First-principles data

According to GGA-PBEsol, Ni₃In₂Te₂ (space group C2/m, monoclinic) (in the Ni₃Bi₂Te₂ lattice) has an electronic density of states near the Fermi level (within about 0.2 eV) of 0.575 states/eV per atom.
At the HISS level, Co₂Ag₂Ir₃ (space group Cm, monoclinic) (-1.6% (001) biaxial strain) shows an electronic density of states near the Fermi level (within about 0.2 eV) of 0.241 states/eV per atom, a near-E_F spin polarization of 18.74 % and a maximum spin magnetic moment on a single atom of 2.304 μ_B.
According to BEEF-vdW, GeSiC (space group Ima2, orthorhombic) has an electronic density of states near the Fermi level (within about 0.2 eV) of 0.396 states/eV per atom.
At the GGA-PBEsol level, MgZrPt4Ga2 (space group Amm2) (+3% biaxial strain in the (001) plane) shows an electronic density of states near the Fermi level (within about 0.2 eV) of 0.369 states/eV per atom, a strain energy of 17.81 meV atom⁻¹ and a mean in-plane normal stress in the tension-positive convention of 5.807 GPa.
At the r²SCAN level, VSe (space group P63/mmc) (+2.4% uniaxial strain along [1-100]) (remark: not the ground state) shows an electronic density of states near the Fermi level (within about 0.2 eV) of 0.090 states/eV per atom, a near-E_F spin polarization of 32.78 %, a maximum spin magnetic moment on a single atom of 2.718 μ_B, a strain energy of 3.557 meV atom⁻¹ and an axial stress under uniaxial loading (tensile positive) of 2.476 GPa.
At the LDA level, MgGa₆Al (space group P4/mmm, tetragonal) (at 7.5 GPa) shows an electronic density of states near the Fermi level (within about 0.2 eV) of 0.348 states/eV per atom.
According to r²SCAN, PtZn₇Cd (space group Fmm2, orthorhombic) has an electronic density of states near the Fermi level (within about 0.2 eV) of 0.242 states/eV per atom, a Hill shear modulus of 24.08 GPa, a VRH Young's modulus of 67.12 GPa, a ν (Hill average) of 0.394, a polycrystalline longitudinal elastic wave velocity v_l of 3.787 km/s and a v_t (polycrystal) of 1.587 km/s.
According to LDA, Pd₆Si (space group P4/mmm, tetragonal) (at 4 GPa) has an electronic density of states near the Fermi level (within about 0.2 eV) of 0.585 states/eV per atom.
According to LDA, TaRhNi2 (space group P4/mmm) has an electronic density of states near the Fermi level (within about 0.2 eV) of 0.337 states/eV per atom and a mean Fermi speed of 2.608 10⁵ m/s.
According to LDA, ZrNb₂WC₄ (space group R3m, rhombohedral) has an electronic density of states near the Fermi level (within about 0.2 eV) of 0.311 states/eV per atom.
According to WC, SrCaMg₂Zn₂Ge₄ (space group C222, orthorhombic) (under uniaxial strain of +2% in the [001] direction) has an electronic density of states near the Fermi level (within about 0.2 eV) of 0.298 states/eV per atom.
At the r²SCAN level, V₉Cu (space group Cmmm, orthorhombic) shows an electronic density of states near the Fermi level (within about 0.2 eV) of 1.385 states/eV per atom.